Task: estimate the r²SCAN ΔSCF on r²SCAN+rVV10 geometries result for a surface Hf atom (bonded to 7 O; 2.5 Å below the adsorbate-free surface's top heavy atom) beside intact adsorbed AlMe3 on a-HfO2 (6.7 OH/nm²) (coverage 0.84 per nm²) (remark: its lab check passed, but had no case like this; one small patch, and a learned potential made the glass; its calibration, in a metal, may not carry over; a bond of the surface opens; less sure for a transition metal in a compound).
Answer: Hf 4f7/2 binding energy (referenced to the vacuum level of the adsorbate-free surface, calibrated to one measured line) 21.15 eV